DFT results

RPBE//rev-vdW-DF2 run on the reaction CH3C(C)C(C)CH2* → CH2C(C)C(C)CH2* + H* on Ru(10-15) (remark: not checked against measurements) finished: reaction energy at infinite separation of the adsorbed species = 0.11 eV
optB88-vdW//rev-vdW-DF2 run on the reaction SiH3SiH2* → SiH3* + SiH2* on Si-terminated C49-TiSi2(021) (axes a < c < b) (remark: not checked against measurements) finished: reaction energy at infinite separation of the adsorbed species = -0.47 eV
RPBE//rev-vdW-DF2 run on the reaction CH2CCH* → CH2* + CHC* on Si-terminated MnP-type RhSi(011) (axes b < a < c) (remark: not checked against measurements) finished: reaction energy at infinite separation of the adsorbed species = 0.65 eV
r2SCAN+rVV10 run on a-SiO₂ (1 OH per 6 Si, Si₃₆O₇₅H₆ supercell), reaction Si-O + H2O → Si-OH + H-O of one molecule with one Si-O bond, at one 1.62 Å bond picked for a low product, with the attacked Si bonded to 4 O, and the leaving O to 2 Si at an angle of 152° to the bond (remark: this method missed its lab check on reaction energies; the glass is a bond-switching model) finished: ΔE_rxn (vs. free molecule + empty glass, negative = favourable) = -0.86 eV
r2SCAN+rVV10 run on otherwise clean GaAs(110), reaction AsH2* → AsH* + H* (decomposition of an adsorbed fragment; the group's H moves to a surface As atom that is three or more bonds from its site, and its As atom bonds to a surface As atom that is three or more bonds from its site) at two bonded surface atoms (Ga-AsH2 and As-H), 1.35 nm² cell (remark: not checked against measurements) finished: reaction energy (negative = exothermic) = 1.65 eV, reaction energy to the product, at the best site found = 0.87 eV
optB88-vdW//rev-vdW-DF2 run on conversion of the ring species cyclo[CH₂CH₂CH₂CH₂CHCH]* to cyclo[CH₂CH₂CH₂CHCHCH]* with release of H* onto Mo(321) (remark: not checked against measurements) finished: reaction energy at infinite separation of the adsorbed species = -0.77 eV
HSE06-D3(BJ)//r2SCAN+rVV10 with a CCSD(T) cluster correction run on slab of Si(111) whose top-layer atoms are each capped with one H, etch step (*Si)GeH2Cl → *SiH + GeHCl(g) (GeHCl leaving), 1.15 nm² cell (remark: r2SCAN+rVV10 missed its lab check on desorption) finished: ΔE for the reaction giving separated products = 1.67 eV
optB88-vdW//r2SCAN+rVV10 run on clean NiAl(110), reaction MoO2Cl2 → MoOCl2* + O*, 0.92 nm² cell (remark: not checked against measurements; other bonds change too) finished: ΔE_r for forming the adsorbed products from the non-interacting reactants = -1.92 eV
r2SCAN+rVV10//rev-vdW-DF2 run on the reaction cyclo[C(CH2)CHCHCHCH]* + O* → cyclo[C(CH)CHCHCHCH]* + OH* on Rh(211) (remark: not checked against measurements; the slab's lower magnetic state isn't used) finished: reaction energy at infinite separation of the adsorbed species = 0.10 eV
rev-vdW-DF2 run on Ti(NH₃)Br₂(ad) → Ti(HBr)(NH₂)Br(ad) on TiN(100) (N/Ti-terminated) (remark: this method puts whole depositions too far uphill) finished: reaction energy at infinite separation of the adsorbed species = 1.38 eV
optB88-vdW//r2SCAN+rVV10 run on F/NH-terminated amorphous Si₃N₄ (4.3 F nm⁻², 4.3 NH nm⁻²), reaction F* + Hf(NMe2)4 → NMe2* + HfF(NMe2)3 (Hf(NMe2)4 = tetrakis(dimethylamido)hafnium), 1.16 nm² cell (remark: not checked against measurements; its edge-sharing tetrahedra may be unusually reactive; one patch of a glass that a learned potential made; the slab has a lower form) finished: overall energy change of reaction from isolated reactants to isolated products = -0.49 eV
optB88-vdW//rev-vdW-DF2 run on ligand loss from Al(N(CH₃)₂)2F* to give Al(N(CH₃)₂)F* and N(CH₃)₂* on aluminum-terminated γ-TiAl(110) (remark: this method puts whole depositions too far uphill) finished: reaction energy at infinite separation of the adsorbed species = 0.35 eV